- amorphous-phase InGaZnO4, In atom (neighbours O at 2.05, 2.09, 2.24 and 2.34 Å; H at 1.75 Å; nearest metal In at 3.17 Å; 1.75 Å from the defect) at an O vacancy holding two H (charge 0; as two H on metals; the missing O was bonded to 2 In and 1 Zn; nearest metals In at 2.0 Å, In at 2.4 Å, Zn at 3.2 Å, Ga at 3.3 Å and Ga at 3.6 Å): DFT-r2SCAN (remark: such values missed their lab check, which had only other elements; a learned potential made the glass) ¹¹⁵In nuclear quadrupole coupling constant (C_Q) -440 MHz, asymmetry ηQ of the quadrupole coupling tensor 0.48
- amorphous 4:2:3 indium-gallium-zinc oxide, In atom (bonded to 5 O; 3.83 Å from the defect) at interstitial H (charge -1; as H on metal; nearest metals Zn at 1.6 Å, In at 1.9 Å, In at 2.4 Å, In at 3.1 Å and In at 3.2 Å): LAK on r2SCAN geometries (remark: such values missed their lab check, which had only other elements; a learned potential made the glass; usually not the lowest form at this charge; includes a lasting rearrangement of the glass) ¹¹⁵In nuclear quadrupole coupling constant (C_Q) 121 MHz
- amorphous-phase In2O3, In atom (bonded to 5 O at 2.07 to 2.26 Å), quenched, defect-free, sample ID 1: HSE06 on r2SCAN geometries (remark: such values missed their lab check, which had only other elements; a learned potential made the glass) ¹¹⁵In nuclear quadrupole coupling constant (C_Q) 182 MHz
- amorphous 5:1:3 indium-gallium-zinc oxide, In atom (bonded to 5 O; to 6 O without the defect; 2.51 Å from the defect) at an O vacancy holding one H (charge +1; as H on metal; the missing O was bonded to 3 In and 1 Zn; nearest metals In at 2.0 Å, In at 2.4 Å, In at 2.5 Å, Zn at 2.9 Å and In at 3.4 Å): DFT-r2SCAN (remark: such values missed their lab check, which had only other elements; a learned potential made the glass; the structure isn't a minimum in HSE06) ¹¹⁵In nuclear quadrupole coupling constant (C_Q) -96 MHz, asymmetry ηQ of the quadrupole coupling tensor 0.39
- amorphous In-Ga-Zn oxide (In:Ga:Zn = 10:1:1), In atom (bonded to 5 O at 2.06 to 2.33 Å), defect-free, quenched sample 1: DFT-r2SCAN (remark: such values missed their lab check, which had only other elements; a learned potential made the glass; the sign means little, as η is near 1) ¹¹⁵In nuclear quadrupole coupling constant (C_Q) -321 MHz, asymmetry ηQ of the quadrupole coupling tensor 0.92
- amorphous In-Zn oxide (In:Zn = 5:1), In atom (bonded to 5 O; 3.11 Å from the defect) at interstitial H (charge -1; as H on metal; nearest metals In at 1.8 Å, In at 2.6 Å, In at 2.7 Å, In at 3.0 Å and In at 3.1 Å): DFT-r2SCAN (remark: such values missed their lab check, which had only other elements; a learned potential made the glass; usually not the lowest form at this charge) ¹¹⁵In nuclear quadrupole coupling constant (C_Q) -268 MHz, asymmetry ηQ of the quadrupole coupling tensor 0.64
- amorphous In-Ga-Zn oxide (In:Ga:Zn = 1:3:6), In atom (bonded to 5 O; 3.35 Å from the defect) at an O vacancy holding one H (charge -1; as H on metal; the missing O was bonded to 1 In, 1 Ga and 1 Zn; nearest metals Ga at 2.1 Å, Zn at 2.3 Å, Zn at 3.1 Å, In at 3.4 Å and Zn at 3.5 Å): HSE06 on r2SCAN geometries (remark: such values missed their lab check, which had only other elements; a learned potential made the glass; it may ionize in a larger cell; metals trap two of the electrons, and in HSE06 such forms are almost never as stable as charge +1) ¹¹⁵In nuclear quadrupole coupling constant (C_Q) 276 MHz
- amorphous In-Ga-Zn oxide (In:Ga:Zn = 4:1:1), In atom (bonded to 6 O; 3.98 Å from the defect) at an O vacancy holding one H (charge -1; as H on metal; the missing O was bonded to 2 In and 1 Ga; nearest metals In at 1.7 Å, In at 1.8 Å, In at 2.1 Å, In at 3.0 Å and In at 3.6 Å): HSE06 on r2SCAN geometries (remark: such values missed their lab check, which had only other elements; a learned potential made the glass; it may ionize in a larger cell; metals trap two of the electrons, and in HSE06 such forms are almost never as stable as charge +1) ¹¹⁵In nuclear quadrupole coupling constant (C_Q) 177 MHz
- In-Ga-O in the amorphous phase (In:Ga at. ratio 1:1), In atom (bonded to 5 O; to 6 O without the defect; 2.20 Å from the defect) at an O vacancy (charge +2; the missing O was bonded to 2 In and 1 Ga; nearest metals In at 2.2 Å, In at 2.2 Å, Ga at 2.3 Å, Ga at 3.5 Å and Ga at 3.5 Å): LAK on r2SCAN geometries (remark: such values missed their lab check, which had only other elements; a learned potential made the glass) ¹¹⁵In nuclear quadrupole coupling constant (C_Q) 350 MHz
- amorphous 2:1:1 indium-gallium-zinc oxide, In atom (bonded to 6 O at 2.07 to 2.54 Å), quenched, defect-free, sample ID 3: r2SCAN with semicore states (remark: such values missed their lab check, which had only other elements; a learned potential made the glass) ¹¹⁵In nuclear quadrupole coupling constant (C_Q) -333 MHz
- amorphous 1:3:2 indium-gallium-zinc oxide, In atom (neighbours O at 2.02, 2.08 and 2.11 Å; H at 1.82 Å; nearest metal Ga at 2.96 Å; 1.82 Å from the defect) at an O vacancy holding one H (charge +1; as H on metal; the missing O was bonded to 2 In, 1 Ga and 1 Zn; nearest metals In at 2.1 Å, In at 2.2 Å, Ga at 2.2 Å, Zn at 2.6 Å and Zn at 3.6 Å): HSE06 on r2SCAN geometries (remark: such values missed their lab check, which had only other elements; a learned potential made the glass; the sign means little, as η is near 1) ¹¹⁵In nuclear quadrupole coupling constant (C_Q) 245 MHz, asymmetry ηQ of the quadrupole coupling tensor 0.97
- amorphous 2:1:2 indium-gallium-zinc oxide, In atom (bonded to 5 O at 2.05 to 2.26 Å), quenched, defect-free, sample ID 1: LAK on r2SCAN geometries (remark: such values missed their lab check, which had only other elements; a learned potential made the glass) ¹¹⁵In nuclear quadrupole coupling constant (C_Q) -256 MHz
- amorphous 3:2:1 indium-gallium-zinc oxide, In atom (bonded to 5 O at 2.07 to 2.23 Å), quenched, defect-free, sample ID 1: DFT-r2SCAN (remark: such values missed their lab check, which had only other elements; a learned potential made the glass; the sign means little, as η is near 1) ¹¹⁵In nuclear quadrupole coupling constant (C_Q) 244 MHz, asymmetry ηQ of the quadrupole coupling tensor 0.95
- amorphous 3:1:2 indium-gallium-zinc oxide, In atom (bonded to 5 O and 1 H; to 6 O without the defect; 1.95 Å from the defect) at an O vacancy holding one H (charge +1; as H on metal; the missing O was bonded to 2 In and 2 Zn; nearest metals Zn at 1.9 Å, In at 2.1 Å, In at 2.9 Å, Zn at 3.1 Å and Ga at 3.1 Å): HSE06 on r2SCAN geometries (remark: such values missed their lab check, which had only other elements; a learned potential made the glass) ¹¹⁵In nuclear quadrupole coupling constant (C_Q) -180 MHz
- In-Zn-O in the amorphous phase (In:Zn at. ratio 1:1), In atom (with a share of the trapped electrons; neighbours O at 2.06, 2.15 and 2.17 Å; nearest metal In at 2.78 Å; 2.25 Å from the defect) at interstitial H (charge -1; as a hydroxyl; nearest metals In at 2.3 Å, In at 2.7 Å, Zn at 2.8 Å, In at 2.8 Å and Zn at 3.0 Å): LAK on r2SCAN geometries (remark: such values missed their lab check, which had only other elements; a learned potential made the glass; it may ionize in a larger cell; metals trap two of the electrons, and in HSE06 such forms are almost never as stable as charge +1; includes a lasting rearrangement of the glass) ¹¹⁵In nuclear quadrupole coupling constant (C_Q) -373 MHz, asymmetry ηQ of the quadrupole coupling tensor 0.66
- amorphous 3:1:1 indium-gallium-zinc oxide, In atom (bonded to 5 O; to 6 O without the defect; 2.41 Å from the defect) at an O vacancy holding one H (charge +1; as H on metal; the missing O was bonded to 2 In and 2 Zn; nearest metals Zn at 2.0 Å, In at 2.1 Å, In at 2.4 Å, Zn at 2.6 Å and Zn at 3.1 Å): LAK on r2SCAN geometries (remark: such values missed their lab check, which had only other elements; a learned potential made the glass) ¹¹⁵In nuclear quadrupole coupling constant (C_Q) 295 MHz
- In-Ga-O in the amorphous phase (In:Ga at. ratio 2:1), In atom (bonded to 5 O; 3.98 Å from the defect) at an O vacancy holding two H (charge 0; as two H on metals; the missing O was bonded to 4 In; nearest metals In at 2.1 Å, In at 2.2 Å, In at 2.6 Å, In at 2.6 Å and In at 3.5 Å): DFT-r2SCAN (remark: such values missed their lab check, which had only other elements; a learned potential made the glass) ¹¹⁵In nuclear quadrupole coupling constant (C_Q) 277 MHz, asymmetry ηQ of the quadrupole coupling tensor 0.43
- In-Zn-O in the amorphous phase (In:Zn at. ratio 2:1), In atom (bonded to 6 O; 3.07 Å from the defect) at interstitial H (charge -1; as a hydroxyl; nearest metals Zn at 2.2 Å, In at 2.6 Å, Zn at 2.9 Å, In at 3.1 Å and In at 3.1 Å): HSE06 on r2SCAN geometries (remark: such values missed their lab check, which had only other elements; a learned potential made the glass; the structure isn't a minimum in HSE06; it may ionize in a larger cell; metals trap two of the electrons, and in HSE06 such forms are almost never as stable as charge +1; includes a lasting rearrangement of the glass) ¹¹⁵In nuclear quadrupole coupling constant (C_Q) -133 MHz
- In-Zn-O in the amorphous phase (In:Zn at. ratio 1:3), In atom (bonded to 6 O; to 5 O without the defect; 2.48 Å from the defect) at interstitial H (charge +1; as a hydroxyl; nearest metals Zn at 2.3 Å, In at 2.5 Å, Zn at 2.7 Å, Zn at 2.7 Å and Zn at 2.8 Å): HSE06 on r2SCAN geometries (remark: such values missed their lab check, which had only other elements; a learned potential made the glass; includes a lasting rearrangement of the glass) ¹¹⁵In nuclear quadrupole coupling constant (C_Q) -265 MHz
- amorphous In-Ga-Zn oxide (In:Ga:Zn = 1:1:2), In atom (bonded to 5 O; 3.62 Å from the defect) at interstitial H (charge +1; as a hydroxyl; nearest metals Zn at 2.3 Å, Ga at 2.4 Å, Ga at 2.7 Å, Zn at 2.9 Å and Zn at 3.1 Å): LAK on r2SCAN geometries (remark: such values missed their lab check, which had only other elements; a learned potential made the glass; includes a lasting rearrangement of the glass; the sign means little, as η is near 1) ¹¹⁵In nuclear quadrupole coupling constant (C_Q) 268 MHz
- amorphous In-Ga-Zn oxide (In:Ga:Zn = 2:2:1), In atom (neighbours O at 2.15, 2.18, 2.18, 2.18 and 2.31 Å; H at 1.89 Å; nearest metal Ga at 3.02 Å; 1.89 Å from the defect) at interstitial H (charge -1; as H on metal; nearest metals In at 1.9 Å, In at 1.9 Å, Zn at 3.0 Å, Ga at 3.3 Å and In at 3.4 Å): LAK on r2SCAN geometries (remark: such values missed their lab check, which had only other elements; a learned potential made the glass; usually not the lowest form at this charge) ¹¹⁵In nuclear quadrupole coupling constant (C_Q) 97 MHz, asymmetry ηQ of the quadrupole coupling tensor 0.28
- In-Ga-O in the amorphous phase (In:Ga at. ratio 3:1), In atom (bonded to 6 O; 3.25 Å from the defect) at an O vacancy holding two H (charge +2; as one H on metal and a hydroxyl; the missing O was bonded to 2 In and 2 Ga; nearest metals Ga at 2.0 Å, In at 2.2 Å, Ga at 2.2 Å, In at 2.7 Å and Ga at 3.4 Å): HSE06 on r2SCAN geometries (remark: such values missed their lab check, which had only other elements; a learned potential made the glass) ¹¹⁵In nuclear quadrupole coupling constant (C_Q) 121 MHz
- amorphous 5:1:6 indium-gallium-zinc oxide, In atom (bonded to 5 O; 3.08 Å from the defect) at interstitial H (charge -1; as a hydroxyl; nearest metals In at 2.6 Å, In at 2.7 Å, In at 2.7 Å, Zn at 2.8 Å and Ga at 2.9 Å): LAK on r2SCAN geometries (remark: such values missed their lab check, which had only other elements; a learned potential made the glass; metals trap two of the electrons, and in HSE06 such forms are almost never as stable as charge +1; includes a lasting rearrangement of the glass) ¹¹⁵In nuclear quadrupole coupling constant (C_Q) 287 MHz
- In-Zn-O in the amorphous phase (In:Zn at. ratio 1:2), In atom (with a share of the trapped electrons; neighbours O at 2.20, 2.21 and 2.23 Å; H at 2.44 Å; nearest metal In at 2.96 Å; 1.91 Å from the defect) at an O vacancy holding one H (charge -1; as H on metal; the missing O was bonded to 4 In; nearest metals In at 1.9 Å, In at 2.2 Å, In at 2.3 Å, In at 2.7 Å and Zn at 2.9 Å): DFT-r2SCAN (remark: such values missed their lab check, which had only other elements; a learned potential made the glass; it may ionize in a larger cell; metals trap two of the electrons, and in HSE06 such forms are almost never as stable as charge +1) ¹¹⁵In nuclear quadrupole coupling constant (C_Q) 276 MHz, asymmetry ηQ of the quadrupole coupling tensor 0.81